At the PBE+D3(BJ) level, MgSn2ZnO4 (P4mm) shows a volume of 16.9 Å³ per atom. According to MACE-MPA-0+D3(BJ) (machine-learned potential), Sn3SiSe8 (P-3m1) has a volume of 24.6 Å³ per atom. At the SevenNet-l3i5 (machine-learned potential) level, Ga4P3As (P-4m2) shows a volume of 21.5 Å³ per atom. At the DFT (PBEsol) level, gadolinium(III) oxide (P6/mmm) shows a calculated band-gap energy of 1.55 eV. Experiment gives Gd2O3 (Ia-3) a band gap of 5.3 eV (approximate). According to DFT (PBE), SnSi₅C₄Ge₂ (P3m1) (under uniaxial strain of -2.4% in the [1-100] direction) has a volume of 14.4 Å³ per atom. According to PBEsol+SOC, cubic Laves phase SrPd₂ has an electronic density of states near the Fermi level (within about 0.2 eV) of 0.484 states/eV per atom. According to DFT-LDA, a nanosheet of tantalum(IV) sulfide has a WF of 5.30 eV. According to DFT (PBEsol), body-centered cubic thallium metal has a ρ of 11.89 g/cm3, an average nearest-neighbor distance of 3.335 Å, an a-axis length of 3.851 Å and a smallest separation between any thallium atom and another atom of 3.335 Å. As measured, it has a density of 11.54 g/cm³ (β) and a = 3.88 Å (β, bcc). At the DFT (r2SCAN) level, gallium aluminum nitride (GaAlN₂) (Pmc2₁) (-3% strain along [010], no Poisson relaxation) shows an orientationally averaged effective hole mass (harmonic average) of 0.694 m_0, a total energy per atom referenced to zero strain of 11.99 meV per atom and a uniaxial stress σ (positive in tension) of -11.92 GPa. At the DFT (PBEsol) level, Ge2Si (P3m1) shows a Debye temperature (elastic) of 406.9 K. At the rev-vdW-DF2 level, PbSiSe₃ (R3m) (biaxially strained by -1.6% in the (0001) plane) shows an electronic density of states near the Fermi level (within about 0.2 eV) of 0.202 states/eV per atom, a total energy per atom referenced to zero strain of 4.472 meV per atom and a ⟨σ_∥⟩ (tension positive) of -1.830 GPa. According to DFT (PBEsol), the Li-Mg compound Li₇Mg (P-6m2) (biaxially strained by +0.8% in the (0001) plane) (remark: doubtful: the k-mesh, or the interpolation on it, may be too coarse) has a total energy per atom referenced to zero strain of 0.433 meV per atom and a ⟨σ_∥⟩ (tension positive) of 0.296 GPa.